| Crystal | Space group | Case | Theory | Average volume per atom [Å^3/atom] |
|---|---|---|---|---|
| Cs8HgTl4In6 | R-3 | non-spin-polarized | r²SCAN+rVV10 | 45 |
| Ni3Pd5Se2 | P1 | - | r2SCAN | 14 |
| Hf3O4H4 | I4/mmm | - | r2SCAN | 9 |
| Y2Sc2ZrP3 | P-3m1 | - | r²SCAN+rVV10 | 23 |
| Al3VO7 | C2 | - | r2SCAN | 10 |
| GaPa4Se3 | Pm-3m | - | r2SCAN | 24 |
| Mo3BN5 | Cm | - | r2SCAN | 11 |
| YFeSi2 | Cmcm | - | r2SCAN | 17 |